First-principles data

Si$_4$SO$_7$ (space group R3, #146) was studied in PBEsol, where its energy of formation equals -1.9 eV/atom.
Within MACE-MPA-0 (machine-learned potential), Ir2Ni (space group Cmmm) is found to have an energy relative to the I4/mmm order of 21.18 meV/atom.
CsMg$_2$Sn$_2$As$_3$ (space group Pmmm, #47) was studied in vdW-DF (remark: doubtful: it includes the strain energy of another functional's geometry), where its energy of formation equals -0.3 eV/atom.
Within HSE06, HfFePtSi$_2$ (space group I$\bar{4}$m2, #119) (lattice parameters set to HfFeNiSi$_2$ values) is found to have a calculated band gap of 0.0 eV.
Tl$_2$SnH$_5$F (space group I4mm, #107) was studied in LDA, where its volume equals 14 Å³/atom.
Tl2AuI3Br2 (space group P-1) was studied in HSE06, where its calculated smallest direct gap equals 0.984 eV.
Within MACE-MPA-0 (machine-learned potential), Zr4FeNiBi2 (space group Pm) is found to have a bulk modulus of 87 GPa.
BaNi4O7 (space group P63/m) was studied in HSE06, where its net moment equals 0.3 μB/atom.
Within PBEsol, orthorhombic perovskite ZnGeO$_3$ is found to have an onset of strong absorption (10 per μm) of 3.654 eV, a reflectance at 589 nm of 15.81 %, a refractive index at 589 nm of 2.320, an extinction coefficient at 589 nm of 0.006, a refractive index at 193 nm of 2.382 and an extinction coefficient at 193 nm of 0.741.
As measured, unstrained CdSnO3 (perovskite type, Pnma) has a density of 7.615 g/cm³ (X-ray cell volume). CdSnO$_3$ (space group R$\bar{3}$c, #167) ((0001) biaxial strain, ε = +1%) was studied in r2SCAN, where its lattice constant a equals 5.626 Å, its lattice constant c equals 13.70 Å, its density equals 7.403 g/cm³, its mean distance to the nearest neighbour equals 2.102 Å, its shortest distance from Sn to its first shell of neighbours equals 2.076 Å and its longest distance from Sn to its first shell of neighbours equals 2.076 Å.
Within rev-vdW-DF2, HfWSnS6 (space group Cm) is found to have a mean distance from the W site to its 6 nearest neighbours of 2.437 Å.
In$_2$AlGaSe$_4$ (space group P1, #1) ((010) biaxial strain, ε = +1.6%) was studied in PET-OMAD-S (machine-learned potential), where its volume equals 26 Å³/atom.